Computed values

hybrid DFT (HSE06) predicts that indium gallium zinc oxide (InGaZnO4) (R3m, no. 160) ((10-10)-plane biaxial strain: +0.5%) has a theoretical smallest direct gap of 2.958 eV, an energy relative to the unstrained cell of 0.497 meV/atom and a mean in-plane stress, positive in tension of 1.297 GPa. In experiments on unstrained InGaZnO4 (R-3m), the band gap is 3.5 eV (single crystal).
DFT (r2SCAN) predicts that M-type LuTaO4 (C2/c) (+2% biaxial strain in the (100) plane, other dimensions held) has a theoretical smallest direct gap of 4.765 eV.
HSE06+D3(BJ) predicts that elemental sulfur (S) (P21/c, no. 14) (under 4 GPa) has a theoretical smallest direct gap of 3.128 eV.
DFT-PBEsol gives sodium aluminum dioxide (NaAlO2) (P63/mmc, no. 194) a theoretical smallest direct gap of 1.784 eV.
M06-HF gives Sr4HgPb2 (R-3m, no. 166) a theoretical smallest direct gap of 4.233 eV.
hybrid DFT (HSE06) gives K3NaNb4O12 (Im-3m) (-3.6% biaxial strain in the (111) plane) a theoretical smallest direct gap of 2.878 eV.
DSH gives C5H4Br2OS2 (C2/c, no. 15) (under 3 GPa) a theoretical smallest direct gap of 4.017 eV.
DFT (r2SCAN) gives Sc2Al3BN6 (R3, no. 146) ((0001)-plane biaxial strain: +1%) a theoretical smallest direct gap of 3.666 eV.
hybrid DFT (HSE06) predicts that MgSn5S6 (C2/m) has a theoretical smallest direct gap of 0.720 eV.
hybrid DFT (HSE06) predicts that CsSrP (P4/nmm, no. 129) (at the lattice parameters of CsCaP) has a theoretical smallest direct gap of 2.233 eV, a shear modulus (Hill average) of 11.55 GPa, a Young's modulus (Hill average) of 30.75 GPa, an elastic constant C11 of 50.72 GPa, an elastic constant C12 of 17.95 GPa and an elastic constant C13 of 21.63 GPa.
HSE06@PBE gives an ultrathin sheet of InGa2TeSe2 a theoretical smallest direct gap of 1.886 eV.
GW (G0W0 from r2SCAN) predicts that C18H10S2 (P21/c, no. 14) has a theoretical smallest direct gap of 3.985 eV.